Simulation summary

Au2S in No. 224, at p = 1 GPa / HSE06 / computed band gap: 2.94 eV
AuCuHgSiS4 in I-4 / HSE06 / computed band gap: 1.20 eV
trigonal Se in No. 152 / r2SCAN+D4 / computed band gap: 1.17 eV [experiment: band gap 1.74 eV (hexagonal, 300 K, direct)]
TaV3P2 in I4mm / PBEsol+DMFT / computed band gap: 0.00 eV
NiAs-type BaO in P63/mmc, +2% biaxial strain in the (10-10) plane / B3PW91 / computed band gap: 4.19 eV [experiment: unstrained BaO (rocksalt, Fm-3m): band gap 4.0 eV]
NbVC in P4/nmm / PBEsol / computed band gap: 0.00 eV
ZrPt2S2Te4 in No. 156, +2.25% equibiaxial strain in (0001) / rVV10 / computed band gap: 0.00 eV
ordered Mg0.5Cd0.5Cu2O3 in No. 25 / r²SCAN (remark: doubtful: a missing or small moment may come from starting with too little spin, or none) / computed band gap: 0.00 eV